Calculated properties

Crystal & Space group & System & Theory & Remark & Result \\
\hline
B2 InRh & - & +1.5% uniaxial strain along [111], other dimensions held & PBEsol+SOC & - & density of states within about 0.2 eV of the Fermi energy 0.636 states/eV per atom; average electron speed at the Fermi level 3.720 10⁵ m/s \\
CdHgTe2 & P4/mmm & - & LDA (VWN) & - & density of states within about 0.2 eV of the Fermi energy 0.508 states/eV per atom; average electron speed at the Fermi level 6.559 10⁵ m/s \\
tetragonal Ta8Hg intermetallic & I4/mmm, no. 139 & +2.4% uniaxial strain along [110], other dimensions held & r²SCAN & - & density of states within about 0.2 eV of the Fermi energy 0.790 states/eV per atom; strain energy 9.484 meV atom⁻¹; tension-positive uniaxial stress 6.709 GPa \\
orthorhombic In5N2Sb3 & Imm2, no. 44 & +1.6% uniaxial strain along [010] & MS1 & - & density of states within about 0.2 eV of the Fermi energy 0.259 states/eV per atom \\
In2GaSbN4 & Amm2 & on the lattice of In2GaAlN4 & r2SCAN-L & - & density of states within about 0.2 eV of the Fermi energy 0.260 states/eV per atom \\
monoclinic Ga4S4SeTe & C2/m, no. 12 & - & MS1 & - & density of states within about 0.2 eV of the Fermi energy 0.402 states/eV per atom \\
hexagonal Mn3Fe intermetallic & P6_3/mmc, no. 194 & - & AM05 & - & density of states within about 0.2 eV of the Fermi energy 1.214 states/eV per atom \\
cubic LaLi5 intermetallic & F-43m, no. 216 & - & r²SCAN & - & density of states within about 0.2 eV of the Fermi energy 0.567 states/eV per atom; G_Hill 8.75 GPa; Young's modulus E in the Hill approximation 22.42 GPa; C11 27.78 GPa; C12 11.69 GPa; C44 9.25 GPa \\
hexagonal holmium nickel boride HoNi3B2 & P6/mmm, no. 191 & - & HSE06 & not the ground state; doubtful & density of states within about 0.2 eV of the Fermi energy 0.286 states/eV per atom \\
D022 NbPd3 & I4/mmm, no. 139 & at 8 GPa & r²SCAN & - & density of states within about 0.2 eV of the Fermi energy 0.436 states/eV per atom; average electron speed at the Fermi level 4.870 10⁵ m/s \\
orthorhombic scandium indium telluride Sc4In3Te & Cmmm, no. 65 & - & AM05 & - & density of states within about 0.2 eV of the Fermi energy 0.700 states/eV per atom \\
orthorhombic barium carbide Ba3C & Cmme, no. 67 & on the lattice of Ba3O & HSE06 & - & density of states within about 0.2 eV of the Fermi energy 0.889 states/eV per atom \\
rhombohedral Pd2Fe3Ni2 intermetallic & R3m, no. 160 & - & PBEsol & - & density of states within about 0.2 eV of the Fermi energy 0.897 states/eV per atom; near-E_F spin polarization -62.18 %; largest on-site spin moment 2.778 μB \\
monoclinic magnesium nickel silicide Mg2Ni2Si3 & C2/m, no. 12 & -1% uniaxial strain along [100] & TM & - & density of states within about 0.2 eV of the Fermi energy 0.296 states/eV per atom \\
Mo2CrTaN4 & P-3m1 & - & HSE12s & - & density of states within about 0.2 eV of the Fermi energy 0.141 states/eV per atom; G_Hill 245.3 GPa; Young's modulus E in the Hill approximation 598.4 GPa; C11 672.8 GPa; C12 216.4 GPa; C13 151.6 GPa \\
cubic Ni2AuSn intermetallic & F-43m, no. 216 & - & MS2 & - & density of states within about 0.2 eV of the Fermi energy 0.613 states/eV per atom; average electron speed at the Fermi level 5.893 10⁵ m/s \\